First-principles data

Task: estimate the PBEsol result for MoGeAs (space group No. 153).
Answer: density of states within about 0.2 eV of the Fermi level 0.697 states/eV per atom

Q: What does M08-HX give for ordered LiIn₀.₅Al₀.₅Se₀.₅S₁.₅ (space group No. 1) ((001)-plane biaxial strain: -1.6%)?
A: The calculated band gap is 5.97 eV.

Task: estimate the HSE06 result for PbTl₂HgCl₄ (space group No. 12).
Answer: volume 33.3 Å³/atom

Task: estimate the HSEsol+SOC result for Ti2WNi (space group Fm-3m).
Answer: bulk modulus 199 GPa

Q: What does LAK give for Ag₂SrS₂ (space group No. 141)?
A: The hole mass (harmonic mean over directions) is 0.572 m_e.

Q: What does GW (G0W0@r2SCAN) give for CsCaCl3 (space group P4/mbm)?
A: The calculated band gap is 8.25 eV.

Task: estimate the HSE06 result for CaAg₂SiSSe₃ (space group No. 8) (remark: doubtful: it includes the strain energy of another functional's geometry).
Answer: energy of formation -0.83 eV/atom

Task: estimate the r2SCAN+D3(BJ) result for Sr2TeI2 (space group P-3m1) (-1% biaxial strain in the (0001) plane).
Answer: calculated smallest direct gap 3.590 eV

Q: What does HSE06 give for HfZnO₃ (space group No. 161)?
A: The calculated band gap is 5.42 eV.

Q: What does PBEsol+SOC give for rhombohedral V₂O₃ ((10-10)-plane biaxial strain: -3%)?
A: The density of states within about 0.2 eV of the Fermi level is 0.413 states/eV per atom, the largest spin moment on one atom is 0.980 μB and the largest orbital moment on one atom, in size is 0.011 μB.
When unstrained V2O3 (R-3c) is measured, the ordered moment is 1.2 μB (for V).

Task: estimate the vdW-DF-cx result for SrN₃Br (space group No. 11).
Answer: energy of formation -1.20 eV/atom

Q: What does LDA give for SnLi₂Na₂O₄ (space group No. 12) (uniaxial [100] strain of -1.5%)?
A: The energy relative to the unstrained cell is 0.873 meV/atom and the uniaxial stress, positive in tension is -1.591 GPa.

Task: estimate the PET-MAD-S 1.6 (machine-learned potential) result for ordered In₀.₄Ga₀.₆P₀.₄As₀.₆ (space group No. 44) ((001)-plane biaxial strain: +1%).
Answer: volume 24.2 Å³/atom

Q: What does SCAN+rVV10 give for TaRbSe₂ (space group No. 187)?
A: The energy of formation is -0.97 eV/atom.

Task: estimate the r2SCAN result for HfTi3C4 (space group Cmmm).
Answer: phonon-limited resistivity at 300 K 14.0 μΩ cm

Q: What does evGW0@r2SCAN give for PtS2 (space group R-3m) (-3.6% biaxial strain in the (0001) plane)?
A: The calculated smallest direct gap is 1.832 eV.

Q: What does r2SCAN give for Lu₂Si₂O₇ (space group No. 12)?
A: The lowest optical phonon at the zone centre (negative if imaginary) is 90.82 cm⁻¹, the mean electronic relative permittivity is 3.102 and the long-wavelength refractive index (mean over directions) is 1.761.
Measurements on Lu2Si2O7 (C2/m) find a refractive index of 1.74 (Ce-doped).

Q: What does r2SCAN give for InBi₂Te₂Se₂Cl (space group No. 8) (remark: doubtful: it relaxed to a cell whose proportions differ from the given one's by over 8%)?
A: The hole mass (harmonic mean over directions) is 0.313 m_e, the shear modulus (Hill average) is 9.95 GPa, the Young's modulus (Hill average) is 26.26 GPa, the highest zone-centre vibration of the computed cell is 184.8 cm⁻¹, the energy of mixing from Bi2InSe4Cl and Bi2InTe4Cl in the C2/m structure is 19.18 meV/atom and the Poisson's ratio (Hill average) is 0.320.

Q: What does HSE06 give for CaInVF6 (space group P312) (-2.25% uniaxial strain along [0001])?
A: The net moment is 0.22 μB/atom.

Q: What does r2SCAN+SOC give for Cu₄V₃ (space group No. 191)?
A: The density of states within about 0.2 eV of the Fermi level is 0.646 states/eV per atom.

Task: estimate the LDA result for Ag₅Hf (space group No. 123).
Answer: density of states within about 0.2 eV of the Fermi level 0.502 states/eV per atom

Task: estimate the SevenNet-0 (machine-learned potential) result for BiAlO₃ (space group No. 12) ((001)-plane biaxial strain: +1%).
Answer: energy relative to the unstrained cell 1.133 meV/atom and mean in-plane stress, positive in tension 1.467 GPa

Task: estimate the PBEsol result for AuYO₂ (space group No. 194) (remark: without LO-TO splitting).
Answer: top optical phonon 684 cm-1

Q: What does r2SCAN give for Tl₃YLa₂S₃TeSe₂ (space group No. 1) (remark: doubtful)?
A: The mean electron mass is 0.82 m_e.

Task: estimate the AM05 result for InPbCsCl₆ (space group No. 149).
Answer: mean electron mass 1.31 m_e

Q: What does r2SCAN give for Lu₃MgO (space group No. 47) (constrained to the MgSc₃O lattice)?
A: The density of states within about 0.2 eV of the Fermi level is 0.613 states/eV per atom, the Drude plasma energy (mean over directions) is 4.065 eV and the resistivity times mean free path, ρλ (mean over directions) is 13.60 10⁻¹⁶ Ω m².

Q: What does r2SCAN give for CuBaTe₂ (space group No. 119) (remark: without LO-TO splitting)?
A: The top optical phonon is 164 cm-1.

Task: estimate the PBEsol result for Zr₃Sb₂O₃ (space group No. 63).
Answer: lowest optical phonon at the zone centre (negative if imaginary) -194.3 cm⁻¹

Q: What does LDA give for ZnZr₂ (space group No. 139)?
A: The density of states within about 0.2 eV of the Fermi level is 1.086 states/eV per atom and the mean Fermi velocity is 3.461 10⁵ m/s.

Task: estimate the PET-MAD-S 1.6 (machine-learned potential) result for HgCu₂SiSe₂S₂ (space group No. 42).
Answer: shear modulus (Hill average) 26.05 GPa, Young's modulus (Hill average) 69.06 GPa, highest zone-centre vibration of the computed cell 450.0 cm⁻¹, energy of mixing from Cu2HgSiS4 and Cu2HgSiSe4 in the I-42m structure 6.912 meV/atom, Poisson's ratio (Hill average) 0.325 and longitudinal speed of sound in a polycrystal 4.184 km/s

Q: What does r2SCAN+rVV10 give for Sn₃TeS₂Se₃ (space group No. 156)?
A: The lowest optical phonon at the zone centre (negative if imaginary) is 16.98 cm⁻¹.

Q: What does r2SCAN+rVV10 give for In₂GeF₄ (space group No. 139)?
A: The bulk modulus is 40 GPa.